DFT results

* HfZrC₂ in No. 166, neutral point defect V_Hf, vs. pure elements, 28 atoms/cell: DFT-PBE (remark: doubtful: it includes the strain energy of another functional's geometry) formation energy E_f 9.3 eV
* Ni₄GeSi₃ in No. 146, point defect Ag_Ni (next to 1 Ge, 6 Ni and 6 Si), substituted fraction x = 1/16: DFT (LDA) (remark: doubtful: it includes the strain energy of another functional's geometry) ΔE_sub 2.4 eV
* GeSi₅ in No. 44, (100) slab, H-terminated 3.9 Å slab: DFT (r2SCAN) nucleus-to-nucleus film thickness excluding hydrogen atoms 1.918 Å, d_min (non-H atoms only) 2.340 Å
* SnNbS₄ in No. 156, point defect Al_Nb, substituted fraction x = 1/4: DFT (LDA) (remark: doubtful: it includes the strain energy of another functional's geometry) ΔE_sub 0.7 eV
* BaSrPt2As2 in P-3m1, Lu substituting for Ba, 1 in 4: DFT-PBEsol cell parameter a 4.263 Å, c 8.954 Å, ⟨d⟩ from the doped site to its 12 NNs 3.288 Å, relative change in mean atomic volume -3.418 %
* Na2LiN3O6 in Imm2, (010) surface, 5.1 Å film: revPBE CBM depth below vacuum 2.4 eV
* copper: DFT-PBE bulk elastic modulus 140 GPa; vs experiment: bulk modulus 137.8 GPa
* Pt2Si in I4/mmm, neutral Si interstitial, 24-atom cell: DFT-PBE density of states N(E) averaged over approximately E_F ± 0.4 eV 0.388 states/eV per atom
* HZO in No. 11, (010) slab, 5.4-Å-thick slab: DFT-PBEsol calculated lowest direct band-gap energy E_dir 3.098 eV
* zinc-blende SiGe in No. 216: PET-OMAD-S (machine-learned potential) bulk elastic modulus 77 GPa
* SiP, sheet: revTPSS CBM depth below vacuum 3.9 eV
* TiNi₂Al₃ in No. 164, (101̄0) slab, 9.7-Å-thick slab: DFT (LDA) density of states N(E) averaged over approximately E_F ± 0.2 eV 0.727 states/eV per atom
* ZrTiSe₃Te in No. 6: DFT (LDA) density of states N(E) averaged over approximately E_F ± 0.2 eV 0.312 states/eV per atom
* NiAs-type nickel bismuthide, (112̄0) slab, 4.1-Å-thick slab: MACE-MPA-0 (machine-learned potential) surface formation energy 0.6 J m-2
* CoCuSi₂ in No. 26, (010) slab, 5.7-Å-thick slab: PET-OMat-S (machine-learned potential) surface formation energy 1.5 J m-2
* RhCo in No. 166, (101̄1) slab, 6.7-Å-thick slab: DFT (r2SCAN) (remark: doubtful: it includes the strain energy of another functional's geometry) surface formation energy 2.3 J m-2
* ZrWN₂ in No. 187, (112̄0) slab, 3.6-Å-thick slab: DFT-PBEsol density of states N(E) averaged over approximately E_F ± 0.2 eV 0.530 states/eV per atom
* hafnium silicate in No. 216, (110) slab, 5.8-Å-thick slab: DFT-PBE ionisation energy 5.3 eV
* zinc-blende magnesium selenide: DFT-PBE highest phonon frequency at q = 0 for the cell used in the calculation 308.8 cm⁻¹
* Th₂CoN₃ in No. 71, (100) slab, 7.0-Å-thick slab: DFT-PBEsol (remark: doubtful) highest spin moment of any atom 0.688 Bohr magnetons
* lithium metagermanate in No. 36, point defect Cl_O (4-fold site), substituted fraction x = 1/18: r2SCAN+D3(BJ) net spin magnetic moment per cell 1 Bohr magnetons, highest spin moment of any atom 0.152 Bohr magnetons
* HfTiMo₂O₈ in No. 3: MACE-MPA-0 (machine-learned potential) volume 13 Å³ per atom
* zinc-blende copper(I) chloride in No. 216, (110) slab, 9.6-Å-thick slab: PBE+D3(BJ) (remark: doubtful: the cells may differ in a second way, such as a distortion that only some of them made, so their differences needn't come from the stated change) CBM depth below vacuum 4.1 eV
* hafnium tritelluride in No. 11: PBE+D3(BJ) density of states N(E) averaged over approximately E_F ± 0.2 eV 0.331 states/eV per atom
* ScAl₅N₆ in No. 146, neutral point defect V_N (site 1 of 4), simulation box of 24 atoms: DFT-PBE (remark: doubtful: the moment doesn't fit the electron count, so bands are partly filled on this k-mesh) calculated largest gap near E_F 2.468 eV, calculated gap between the highest occupied and lowest unoccupied levels 0.000 eV
* InTe in R3m, sheet, 2 layers: DFT (LDA) (remark: doubtful) CBM depth below vacuum 4.2 eV
* rock-salt silver chloride in No. 225, (001) slab, 22.2-Å-thick slab: MACE-MPA-0 (machine-learned potential) surface formation energy 0.1 J m-2
* InGa₃SeS₃ in No. 156, point defect P_Se, substituted fraction x = 1/4: PBE+D3(BJ) ΔE_sub 1.6 eV
* Sc₃B₅P₈ in No. 6: DFT (r2SCAN) density of states N(E) averaged over approximately E_F ± 0.4 eV 0.248 states/eV per atom
* Sb₈Se₆Te₅S, nanosheet: DFT-PBE direction-averaged hole mass m_h (harmonic mean) 0.252 m_0
* ZnSnAsP in Cc, (010) surface, 4.1 Å film: DFT (r2SCAN) surface formation energy 0.6 J m-2
* hafnium diselenide, neutral point defect V_Hf in a sheet, simulation box of 36 atoms: DFT (LDA) workfunction 6.3 eV